DFT results

According to r2SCAN-L, CoIn in Pm-3m has a magnetic moment per atom of 0.31 μB/atom.

At the HSE06 level, Cs3NbO4 in #121 (on the lattice of Rb3NbO4) shows a calculated min. direct gap of 5.110 eV.

At the PBEsol level, PdNiSn2 in #99 (+4.5% biaxial strain in the (001) plane, other dimensions held) shows a D(E) averaged from about 0.2 eV below to about 0.2 eV above EF of 0.454 states/eV per atom, a ⟨vF⟩ of 5.330 10⁵ m/s, an E(ε) − E(0) of 48.30 meV per atom and a mean in-plane normal stress in the tension-positive convention of 8.726 GPa.

According to PBEsol+DMFT, FeSi-type RuSi in #198 (+0.75% biaxial strain in the (111) plane) has a largest local d moment surviving at long times in the paramagnet of 0.055 μ_B and a largest instantaneous d-shell magnetic moment of 1.421 μ_B.

According to r2SCAN, Pd3Ge in Fm-3m has a D(E) averaged from about 0.2 eV below to about 0.2 eV above EF of 0.441 states/eV per atom and a ⟨vF⟩ of 7.725 10⁵ m/s.

At the PBEsol level, Ru2FeAl in #225 (remark: not the ground state) shows a D(E) averaged from about 0.2 eV below to about 0.2 eV above EF of 0.720 states/eV per atom, a ⟨vF⟩ of 3.186 10⁵ m/s, an electron spin polarization in an energy window around EF of 57.17 %, a shear modulus (VRH average) of 125.5 GPa, an isotropic Young's modulus in the Voigt–Reuss–Hill (VRH) scheme of 320.5 GPa and a C11 of 357.3 GPa.

At the r2SCANh level, NaAcPb2S4 in #67 shows a calculated energy band gap of 2.06 eV.

At the r2SCAN level, HfZrMo4O16 in Pm shows a minimum first-shell distance around Mo of 1.696 Å and a distance from molybdenum to the furthest atom in its first coordination sphere of 1.816 Å.

At the HSE06 level, TaCo4Si5 in #123 shows a lowest zone-center optical phonon frequency (negative if imaginary) of 60.52 1/cm.

According to r2SCAN, Sr2CaNbO6 in #12 has a D(E) averaged from about 0.2 eV below to about 0.2 eV above EF of 1.098 states/eV per atom.

At the PBEsol level, InGa3Al3P7 in #160 shows a shear modulus (VRH average) of 45.74 GPa, an isotropic Young's modulus in the Voigt–Reuss–Hill (VRH) scheme of 115.8 GPa, a C11 of 150.8 GPa, a C12 of 51.26 GPa and a C13 of 43.15 GPa.

According to r2SCAN, Pt2Ru2GeSi3 in #6 has a formation energy from the elements of -0.61 eV/atom.

At the PBEsol level, Cu2ZnSnS4 in I-4 (-1.2% uniaxial strain along [110]) shows an E(ε) − E(0) of 0.812 meV per atom and a longitudinal stress in uniaxial tension (+) or compression (−) of -1.038 GPa.

At the PBEsol level, Sr3Mg2Ag2Sb4 in #164 (on the lattice of Sr3Mg2Ag2As4) shows a bulk modulus of 86 GPa.

According to r2SCAN+rVV10, PdCo3SiGe3 in #8 (-0.8% biaxial strain in the (100) plane) has a D(E) averaged from about 0.2 eV below to about 0.2 eV above EF of 0.494 states/eV per atom, an E(ε) − E(0) of 1.091 meV per atom and a mean in-plane normal stress in the tension-positive convention of -1.767 GPa.

According to HSE06, K2LiAg3V2O8 in #81 (-1% biaxial strain in the (001) plane) has a calculated min. direct gap of 3.251 eV.

According to optPBE-vdW, VTe2 in R3m (at 0.5 GPa) has a magnetic moment per atom of 0.31 μB/atom.

At the MACE-MPA-0 (machine-learned potential) level, RbNaCdTe2 in P2/c shows a mean atomic volume of 38.6 A^3/atom.

At the HSE06 level, FeVP2O8F2 in #2 shows a magnetic moment per atom of 0.36 μB/atom.

According to SevenNet-l3i5 (machine-learned potential), MgBe2Zn3Te6 in #156 (remark: without LO-TO splitting) has a maximum zone-center phonon frequency (no LO-TO splitting) of 390 1/cm.

At the TASK level, InGa3PSb3 in Amm2 (-3% biaxial strain in the (100) plane) shows a lowest photon energy hν with α ≥ 10 μm⁻¹ of 2.154 eV, an optical reflectance for 589 nm light of 35.58 %, a 589 nm refractive index of 3.912, a 193 nm refractive index of 1.422 and an absorption index k at 193 nm of 2.639.

According to LDA, PbHg3S4 in P-43m has a lowest zone-center optical phonon frequency (negative if imaginary) of 17.94 1/cm.

At the PBEsol level, CoCuO4 in #109 (at 8 GPa) shows a D(E) averaged from about 0.4 eV below to about 0.4 eV above EF of 0.674 states/eV per atom, an electron spin polarization in an energy window around EF of -17.09 % and a maximum local spin moment of 0.868 μ_B.

At the N12 level, Rb2I3BrF2 in #107 shows a C44 of -0.90 GPa.